DFT results

the aqueous cleavage of the Ge-N bond of GeF3-NHGe(OH)3 (a cluster model of the oxidised surface of a nitride of Ge) by H3PO4 (3 further explicit waters, etchant at 1 mol/L, associative path) was studied in PBE0-D3(BJ)/SMD//B3LYP-D4 (remark: this method missed its lab check; no saddle was found, so a constrained structure stands in for it), where its ΔG‡(TS1) vs. separated reactants (Ge–O formation + H transfer, 25 °C) equals 18.4 kJ/mol.

Within HISS, the Al_Si-Sn_Si complex in diamond cubic Si (Fd-3m) (net spin moment: 1 μB for charge 0, 0 μB for charge -1) (remark: the pair isn't bound at some charges; such barriers missed their lab check, and real ones can be far lower) is found to have an Eb (Marcus), electron capture, q = 0 of 1.24 eV and a Marcus barrier for hole capture in charge state -1 of 0.03 eV.

The Be_Ga-Ga_As complex in zinc-blende GaAs (F-43m) (charge state +1) was studied in r²SCAN (remark: the ground state's spin is unsure), where its q_Bader(Ga) for one atom 1.4 Å from the defect center equals 0.12 e, its q_Bader(As) for one atom 2.6 Å from the defect center equals -1.03 e, its avg. Bader charge (2 As sites, 2.9 Å from defect center) equals -1.00 e, its avg. Bader charge (2 Ga sites, 3.3 Å from defect center) equals 0.45 e, its q_Bader(Ga) for one atom 3.9 Å from the defect center equals 0.58 e and its avg. Bader charge (2 As sites, 4.1 Å from defect center) equals -0.66 e.

Within LAK on r²SCAN geometries, AlP (F-43m) at a substitutional C doping level of 7.6×10²⁰ cm⁻³ (P-site dopant fraction x = 3.12%) (neutral dopants in a periodic supercell, undoped r2SCAN lattice parameters, without SOC) (remark: not checked against measurements) is found to have a doping-induced valence band edge shift (aligned at the host cores) of 0.082 eV, a spectral weight retained by the valence band edge of 99 %, a C character of the VBM of 2.4 %, an EC(doped) − EC(undoped) with the host cores aligned of 0.069 eV, an unfolded weight at the conduction band edge Ec of 99 % and a C contribution to the conduction band minimum of 0.7 %.